Calculated properties

B6Co12La [R-3m] by r2SCAN (remark: metallic, and in good metals electrons carry most of the heat) -> K/μ 1.73, compressional wave velocity 6.82 km/s, speed of sound (transverse waves) 3.90 km/s, average speed of sound 4.33 km/s, T_Debye 599 K, minimum lattice contribution to the thermal conductivity 1.8 W m-1 K-1
CaSrTe4 [P4/nbm] by r²SCAN+rVV10 -> K/μ 1.64, compressional wave velocity 3.62 km/s, speed of sound (transverse waves) 2.10 km/s, average speed of sound 2.33 km/s, T_Debye 217 K, minimum lattice contribution to the thermal conductivity 0.43 W m-1 K-1
CaGe2LaMg2 [P-3m1] by r2SCAN (remark: metallic, and in good metals electrons carry most of the heat) -> K/μ 1.35, compressional wave velocity 4.92 km/s, speed of sound (transverse waves) 3.00 km/s, average speed of sound 3.32 km/s, T_Debye 344 K, minimum lattice contribution to the thermal conductivity 0.74 W m-1 K-1
LaP2Sc [R-3m] by r2SCAN (remark: metallic, and in good metals electrons carry most of the heat) -> K/μ 1.62, compressional wave velocity 5.96 km/s, speed of sound (transverse waves) 3.47 km/s, average speed of sound 3.85 km/s, T_Debye 403 K, minimum lattice contribution to the thermal conductivity 0.88 W m-1 K-1
AgIn2Zn [R-3m] by r2SCAN (remark: metallic, and in good metals electrons carry most of the heat) -> K/μ 4.85, compressional wave velocity 3.09 km/s, speed of sound (transverse waves) 1.24 km/s, average speed of sound 1.41 km/s, T_Debye 153 K, minimum lattice contribution to the thermal conductivity 0.41 W m-1 K-1
Al14Ni [P42/mnm] by r2SCAN (remark: metallic, and in good metals electrons carry most of the heat) -> K/μ 4.39, compressional wave velocity 6.35 km/s, speed of sound (transverse waves) 2.66 km/s, average speed of sound 3.00 km/s, T_Debye 358 K, minimum lattice contribution to the thermal conductivity 1.0 W m-1 K-1
Ba2GaSn6 [Fm-3m] by r2SCAN (remark: metallic, and in good metals electrons carry most of the heat) -> K/μ 2.87, compressional wave velocity 2.63 km/s, speed of sound (transverse waves) 1.28 km/s, average speed of sound 1.44 km/s, T_Debye 136 K, minimum lattice contribution to the thermal conductivity 0.29 W m-1 K-1
C13H15NO3 [P-1] by r²SCAN+rVV10 -> K/μ 2.15, compressional wave velocity 3.89 km/s, speed of sound (transverse waves) 2.09 km/s, average speed of sound 2.33 km/s, T_Debye 339 K, minimum lattice contribution to the thermal conductivity 1.1 W m-1 K-1
Cu3Mg [P63/mmc] by r2SCAN (remark: metallic, and in good metals electrons carry most of the heat) -> K/μ 2.85, compressional wave velocity 4.80 km/s, speed of sound (transverse waves) 2.35 km/s, average speed of sound 2.64 km/s, T_Debye 334 K, minimum lattice contribution to the thermal conductivity 0.96 W m-1 K-1
IrLa8Pt2Rh [P2/m] by r2SCAN (remark: metallic, and in good metals electrons carry most of the heat) -> K/μ 2.75, compressional wave velocity 2.29 km/s, speed of sound (transverse waves) 1.14 km/s, average speed of sound 1.27 km/s, T_Debye 118 K, minimum lattice contribution to the thermal conductivity 0.25 W m-1 K-1
C12H12N2O16Yb2 [P-1] by r²SCAN+rVV10 -> K/μ 2.14, compressional wave velocity 4.36 km/s, speed of sound (transverse waves) 2.34 km/s, average speed of sound 2.61 km/s, T_Debye 366 K, minimum lattice contribution to the thermal conductivity 1.1 W m-1 K-1
Fe2PdPt3 [Fddd] by r2SCAN (remark: metallic, and in good metals electrons carry most of the heat) -> K/μ 2.88, compressional wave velocity 4.55 km/s, speed of sound (transverse waves) 2.22 km/s, average speed of sound 2.49 km/s, T_Debye 305 K, minimum lattice contribution to the thermal conductivity 0.84 W m-1 K-1